DFT results

Task: estimate the DFT (PBE) result for a two-dimensional structure of Re3Te2Se2Br.
Answer: IP 5.91 eV

Task: estimate the DFT (PBEsol) result for gallium lutetium oxide (GaLuO3) in R-3.
Answer: heat of formation -2.69 eV/atom

Q: What does DFT (PBE) give for ordered HgSe0.5Te0.5 in R3m (uniaxial strain ∥ [0001]: +2%, transverse dimensions constant)?
A: The nearest-neighbor distance averaged over all atoms is 2.774 angstrom, the shortest bond length from Se to its first coordination sphere is 2.729 angstrom and the longest Se bond length in the first coordination shell is 2.783 angstrom.

Q: What does DFT-LDA give for strontium titanium tin oxide (Sr2TiSnO6) in I4/m?
A: The theoretical min. direct gap is 3.059 eV.

Q: What does DFT (PBEsol) give for palladium niobium sulfide (Pd3Nb2S8) in Pbam (at the lattice parameters of Pd3Nb2Se8) (remark: doubtful: a control may not isolate what it is meant to, or may not be quite as described)?
A: The electron band mass is 0.70 mₑ.

Q: What does DFT (PBEsol) give for MgH4As2O8 in P-1 (remark: doubtful)?
A: The hole effective mass mh* harmonically averaged over directions is 4.022 mₑ.

Task: estimate the GFN1-xTB (tight binding) result for ordered Ga0.4Al0.6P0.4As0.6 in R3m.
Answer: lowest zone-center optical phonon frequency (negative if imaginary) 39.20 cm-1

Task: estimate the PBE0@PBE result for strontium zirconium tin oxide (Sr2ZrSnO6) in I4/m (+2.25% (001) biaxial strain).
Answer: theoretical min. direct gap 6.500 eV

Q: What does rev-vdW-DF2 give for ordered In0.75Ga0.25Se in P3m1 (-0.5% (0001) biaxial strain)?
A: The out-of-plane strain normal to (0001) is 0.296 %.

Q: What does r2SCAN meta-GGA give for SiGe in P3m1 (-1% uniaxial strain along [0001])?
A: The theoretical min. direct gap is 1.099 eV.

Task: estimate the DFT (PBE) result for Rb5AuSe3 in P-62m (on the lattice of Rb5AgSe3).
Answer: theoretical Eg 0.63 eV

Q: What does r2SCAN meta-GGA give for intermetallic AgCd in P-6m2?
A: The bulk modulus B0 is 82 GPa.